Computed values

RPBE run on Pt at the coincidence interface of Mo(001) with TiN(001), one solute atom per 0.79 nm², matched at 8:9 surface cells, rotated by 45°, TiN strained by -0.7% and -0.7% (remark: the same calculation in r2SCAN missed its lab check; an idealized interface, with no sites tried inside the TiN) finished: Rice-Wang change in work of separation per solute atom, solute on the Mo fracture surface (negative if embrittling) = 0.80 eV